Simulation summary

ordered YTe0.75S0.25 (space group R-3m, rhombohedral) by HSE06 -> computed band gap 0.0 eV
NbMnRuGe (space group F-43m, cubic) by r2SCAN -> mean Bader charge (Nb) 1.14 e, mean Bader charge (Mn) -0.01 e, mean Bader charge (Ru) -0.93 e, mean Bader charge (Ge) -0.20 e
YScMg2 (space group Fm-3m, cubic) by r2SCAN -> mean interband ε2 from 800 to 2500 nm 21
La4Rh7Sb6 (space group Im-3m, cubic) by r2SCAN -> wavelength (dip in reflectance) 510 nm, reflectance (dip in reflectance) 38 %
KY2AgS4 (space group Cmcm) by r²SCAN shifted to the HSE06 gap -> computed onset above band gap 0.45 eV, onset of direct absorption at 10 per μm 3.92 eV, direct absorption at 589 nm 0.00 per μm, efficiency of an ideal solar cell 0.5 μm thick by direct absorption 6.8 %
Co(C10H8N2)(C2O4) (space group C2, monoclinic) by r²SCAN+rVV10 -> electron mass within layers 4.8 m_e, electron density of states mass 7.7 m_e, effective density of conduction states at 300 K 5.4e+20 per cm³, distance to the next conduction band of its spin 0.06 eV, hole mass 5.1 m_e, hole mass within layers 3.4 m_e
VNiAl2 (space group P4/mmm, tetragonal) by r2SCAN -> wavelength (dip in reflectance) 420 nm, reflectance (dip in reflectance) 50 %
NiPdAuZn (space group F-43m, cubic) by r2SCAN -> mean Bader charge (Ni) 0.25 e, mean Bader charge (Pd) -0.30 e, mean Bader charge (Au) -0.55 e, mean Bader charge (Zn) 0.60 e